{"compound": "baddeleyite-type hafnium dioxide", "system": "Y_Hf-Y_Hf", "method": "HSE06", "complex binding energy (energy released on pairing) for Fermi level in the middle of the gap [eV]": -0.19, "complex binding energy (energy released on pairing) for Fermi level at the conduction band minimum [eV]": -0.19, "complex binding energy (energy released on pairing) for neutral defects [eV]": 0.34}